First-principles data

## AlAsZr₂ in Amm2
DFT (r2SCAN) results
number of electrons in occupied 4d states per Zr atom: 3.3
centre of gravity of the occupied Zr 4d states with respect to the Fermi energy: -2.29 eV
number of electrons in occupied 3p states per Al atom: 2.1
centre of gravity of the occupied Al 3p states with respect to the Fermi energy: -3.34 eV
number of electrons in occupied 4s states per As atom: 1.4
centre of gravity of the occupied As 4s states with respect to the Fermi energy: -12.73 eV

## BaGeO₆Te in P312
DFT (r2SCAN) results
C11: 233 GPa
C12: 99.7 GPa
C13: 53.9 GPa
C33: 133 GPa
C44: 38.4 GPa
C15: -18.6 GPa

## AgBiF₆Ni in P3̄1c
hybrid DFT (HSE06) results
max. abs. magnetic moment per Ni atom (within atomic spheres): 1.76 μ_B

## As₂STe₃Y₆ in C2/m
r²SCAN+rVV10 results
Y–S nearest-neighbor distance: 2.76 angstrom
Y–As nearest-neighbor distance: 2.84 angstrom
Y–Te nearest-neighbor distance: 3.09 angstrom

## C₂₄H₄₀O₆ in P1̄
r²SCAN+rVV10 results
avg. Bader vol. (C): 8.0 Å^3
avg. Bader vol. (H): 6.5 Å^3
avg. Bader vol. (O): 15.3 Å^3

## AgCu₂F₈Sn in C2/m
DFT (r2SCAN) results
volume magnetization μ_0M: 0.069 T
spin polarization P at the Fermi energy: -100 %

## HfNa₂Se₄Sn in P2/m
r²SCAN+rVV10 results
Drude plasma energy ħΩ_p: 0.33 eV
v_F,rms: 1.98 ×10⁵ m/s
electrical resistivity times electron MFP: 977 ×10⁻¹⁶ Ω m²
minimum plasma frequency: 0.15 eV
maximum plasma energy ħω_p: 0.40 eV
ρλ product along the best axis: 645 ×10⁻¹⁶ Ω m²

## As₂Nb₆Ni in P6̄2m
DFT (r2SCAN) results
average interband ε₂ between 800 and 2500 nm: 52